Calculated properties

* cubic Nb [Im-3m, No. 229], vacancy: r2SCAN relaxation volume V<sub>rel</sub> calculated with a supercell of 216 lattice sites -8.2 Å³, shortest vacancy–Nb distance 2.73 Å